Simulation summary

Within r²SCAN, Sn replacing Pb (Sn_Pb) (site 2 of 4) in Pb8STe7 (P-1) (substitution level 1/16) is found to have a substitutional energy of 0.48 eV.